PBE run on FeCoMn2 (F-43m), +2% biaxial strain in the (111) plane, other dimensions held finished: ⟨dNN⟩ = 2.452 Å, distance from manganese to the closest atom in its first coordination shell = 2.450 Å, maximum distance from Mn to its first-shell neighbors = 2.502 Å